Simulation summary

FeAsO4 [I-4]
functional: r2SCAN+U
m*_DOS (electrons): 6.1 m0
CB effective density of states at 300 K: 3.8e+20 cm⁻³
energy distance to the next-lowest conduction band with the same spin orientation: 0.11 eV
hole effective mass m_p*: 23 m0
DOS effective mass m*_DOS (holes): 16 m0
VB effective density of states at 300 K: 1.5e+21 cm⁻³

BaWF₅ [C2/c]
functional: r2SCAN+U
m*_DOS (electrons): 0.62 m0
CB effective density of states at 300 K: 1.2e+19 cm⁻³
energy distance to the next-lowest conduction band with the same spin orientation: 0.90 eV
DOS effective mass m*_DOS (holes): 27 m0
VB effective density of states at 300 K: 3.4e+21 cm⁻³
valence-band separation E_v1 − E_v2 within the VBM spin channel: 0.23 eV

Ag₂BeSnS₄ [I-4]
functional: r2SCAN
EFG tensor eigenvalue V_zz for Be: 0.012 ×10²¹ V/m²
EFG asymmetry parameter η at the Be site: 0.00
modulus of the beryllium nuclear quadrupole coupling e²Qq/h: 0.016 MHz
frequency of the uppermost Be NQR line: 0.008 MHz
EFG tensor eigenvalue V_zz for Sn: -1.33 ×10²¹ V/m²
EFG asymmetry parameter η at the Sn site: 0.00

Rb₂CaPbSb₂ [Ibam]
functional: r2SCAN+rVV10
atomic volume: 40.1 Å³ per atom